Calculated properties

Within r2SCAN meta-GGA, BaGeLi2Se4 in I-42m is found to have a calculated density of 4.33 g/cm³, a formation energy with respect to competing phases of -24 meV atom⁻¹ and a cohesive energy Ec of 3.74 eV per atom. In the lab, it shows a density of 4.431 g/cm³ (tetragonal, calculated from X-ray cell).

Within r2SCAN meta-GGA, B10Co3Nb5 in C2/m is found to have a calculated density of 7.33 g/cm³, a formation energy with respect to competing phases of 2 meV atom⁻¹, a cohesive energy Ec of 6.68 eV per atom and a density of states at the Fermi level of 0.31 per eV per atom.

F2KNbO2 in P21/m was studied in r²SCAN+rVV10, where its calculated density equals 3.48 g/cm³, its formation energy with respect to competing phases equals 43 meV atom⁻¹ and its cohesive energy Ec equals 5.64 eV per atom.

NaO3Ta in R-3 was studied in r2SCAN meta-GGA, where its calculated density equals 6.52 g/cm³, its formation energy with respect to competing phases equals 28 meV atom⁻¹ and its cohesive energy Ec equals 6.38 eV per atom. When NaO3Ta (Pnma) is measured, the density is 7.127 g/cm³ (single crystal).

BeEr2Pd6 in Fm-3m was studied in r2SCAN meta-GGA, where its calculated density equals 11.30 g/cm³, its formation energy with respect to competing phases equals -67 meV atom⁻¹ and its density of states at the Fermi level equals 0.27 per eV per atom.

C2Hf3Zn in P-3m1 was studied in DFT (PBE), where its calculated density equals 11.45 g/cm³, its cohesive energy Ec equals 6.72 eV per atom and its density of states at the Fermi level equals 0.39 per eV per atom.

Within r2SCAN meta-GGA, zircon-type HoO4V is found to have a calculated density of 5.92 g/cm³ and a formation energy with respect to competing phases of -195 meV atom⁻¹.

Li5P in P-3m1 was studied in r2SCAN meta-GGA, where its calculated density equals 1.27 g/cm³, its cohesive energy Ec equals 2.33 eV per atom and its density of states at the Fermi level equals 0.073 per eV per atom.

NaGeBrF2 in P21/m was studied in r2SCAN meta-GGA, where its calculated density equals 3.17 g/cm³, its formation energy with respect to competing phases equals 63 meV atom⁻¹ and its cohesive energy Ec equals 3.66 eV per atom.

Within DFT-LDA, AgCl5PdRb2 in P4/mmm is found to have a calculated density of 4.03 g/cm³.

BSbSc3 in Pm-3m was studied in r2SCAN meta-GGA, where its calculated density equals 4.48 g/cm³, its cohesive energy Ec equals 4.92 eV per atom and its density of states at the Fermi level equals 0.51 per eV per atom.

Within r²SCAN+rVV10, CaInSbTe in P3m1 is found to have a calculated density of 4.95 g/cm³, a formation energy with respect to competing phases of 185 meV atom⁻¹ and a cohesive energy Ec of 3.42 eV per atom.

Within DFT (PBEsol), BaAl in Cmcm is found to have a calculated density of 3.82 g/cm³ and a density of states at the Fermi level of 1.43 per eV per atom. As measured, BaAl (phase not stated) has a density of 3.924 g/cm³ (X-ray density).

Within r2SCAN meta-GGA, Al2BaIn2 in I4/mmm is found to have a calculated density of 5.23 g/cm³, a formation energy with respect to competing phases of 32 meV atom⁻¹, a cohesive energy Ec of 3.17 eV per atom and a density of states at the Fermi level of 0.23 per eV per atom.

Ba2CaTeO6 in Fm-3m was studied in r2SCAN meta-GGA, where its calculated density equals 6.03 g/cm³, its formation energy with respect to competing phases equals -104 meV atom⁻¹ and its cohesive energy Ec equals 5.18 eV per atom. Measurements on it find a density of 6.04 g/cm³ (perovskite-type, X-ray density).

Ga2La2P in R-3m was studied in r²SCAN+rVV10, where its calculated density equals 5.91 g/cm³, its formation energy with respect to competing phases equals -1 meV atom⁻¹, its cohesive energy Ec equals 4.84 eV per atom and its density of states at the Fermi level equals 0.34 per eV per atom.

Sc2NF in R-3m was studied in r2SCAN meta-GGA, where its calculated density equals 4.14 g/cm³, its formation energy with respect to competing phases equals 219 meV atom⁻¹, its cohesive energy Ec equals 5.73 eV per atom and its density of states at the Fermi level equals 0.21 per eV per atom.

Within r2SCAN meta-GGA, Cr2GaNaO8 in C2/m is found to have a calculated density of 3.43 g/cm³, a formation energy with respect to competing phases of -32 meV atom⁻¹ and a cohesive energy Ec of 4.73 eV per atom.

N5NaSrU2 in P4/mmm was studied in r2SCAN meta-GGA, where its calculated density equals 7.83 g/cm³ and its cohesive energy Ec equals 5.32 eV per atom.

Ba2Ni3 in P-3m1 was studied in r2SCAN meta-GGA, where its calculated density equals 5.38 g/cm³, its cohesive energy Ec equals 3.62 eV per atom and its density of states at the Fermi level equals 0.74 per eV per atom.

BaGa2Pd3 in P6/mmm was studied in r2SCAN meta-GGA, where its calculated density equals 8.56 g/cm³, its cohesive energy Ec equals 4.11 eV per atom and its density of states at the Fermi level equals 0.221 per eV per atom.

Within r2SCAN meta-GGA, CuKLa2S4 in Cmcm is found to have a calculated density of 4.09 g/cm³, a formation energy with respect to competing phases of -1 meV atom⁻¹ and a cohesive energy Ec of 5.00 eV per atom.

Within rev-vdW-DF2, PbI in P-3m1 is found to have a calculated density of 7.28 g/cm³, a formation energy with respect to competing phases of 363 meV atom⁻¹ and a density of states at the Fermi level of 0.41 per eV per atom.

Mg3Rh5 in Im-3m was studied in r2SCAN meta-GGA, where its calculated density equals 8.43 g/cm³, its formation energy with respect to competing phases equals 61 meV atom⁻¹, its cohesive energy Ec equals 4.35 eV per atom and its density of states at the Fermi level equals 0.86 per eV per atom.

Ca2La3N3H4 in R-3m was studied in r2SCAN meta-GGA, where its calculated density equals 4.70 g/cm³, its formation energy with respect to competing phases equals 135 meV atom⁻¹, its cohesive energy Ec equals 4.27 eV per atom and its density of states at the Fermi level equals 0.21 per eV per atom.

Within r2SCAN meta-GGA, BaTiB2O6 in Cm is found to have a calculated density of 3.87 g/cm³, a formation energy with respect to competing phases of 67 meV atom⁻¹ and a cohesive energy Ec of 6.60 eV per atom.

Bi2In3 in P-3m1 was studied in r²SCAN+rVV10, where its calculated density equals 8.04 g/cm³, its cohesive energy Ec equals 2.55 eV per atom and its density of states at the Fermi level equals 0.398 per eV per atom.

Within r2SCAN meta-GGA, Ge4KY in R-3m is found to have a calculated density of 4.56 g/cm³, a cohesive energy Ec of 3.84 eV per atom and a density of states at the Fermi level of 0.20 per eV per atom.

Li2GeMoO6 in R3 was studied in r2SCAN meta-GGA, where its calculated density equals 4.91 g/cm³, its formation energy with respect to competing phases equals 102 meV atom⁻¹ and its cohesive energy Ec equals 5.04 eV per atom.

Within r²SCAN+rVV10, Cl2Se3Sn4 in P-3m1 is found to have a calculated density of 5.20 g/cm³, a formation energy with respect to competing phases of 75 meV atom⁻¹ and a cohesive energy Ec of 3.38 eV per atom.

Within r2SCAN meta-GGA, RbInO2 in R-3m is found to have a calculated density of 6.19 g/cm³ and a formation energy with respect to competing phases of -49 meV atom⁻¹.

rock-salt ZnO in Fm-3m was studied in r2SCAN meta-GGA, where its calculated density equals 6.96 g/cm³, its formation energy with respect to competing phases equals 103 meV atom⁻¹ and its cohesive energy Ec equals 3.69 eV per atom. As measured, ZnO (Fm-3m) has a density of 6.91 g/cm³ (rock salt). As measured, ZnO (P63mc) has a cohesive energy of 3.78 eV per atom (heats of formation).